Simulation summary

compound; space group; system; method; workfunction [eV]
Zr2Ni2In; Cmmm, no. 65; (110) slab, 11.3 Å thick layer; LDA; 3.91